The band of the bend of OH bonded to Si (the higher in wavenumber of 2 such; one mode per cell) at the reacting site after the step O-HfBr3* + NH3 → O-HfBr2(NH2)* + HBr (earlier: HfBr4 binds at O-H and loses Br as HBr) on α-cristobalite SiO2(101) with 4.9 single silanols per nm² (1.6 nm² cell) was studied in rev-vdW-DF2 (remark: not checked against measurements; the product may have lower forms), where its infrared intensity per cell for polarization perpendicular to the surface equals 15 km/mol.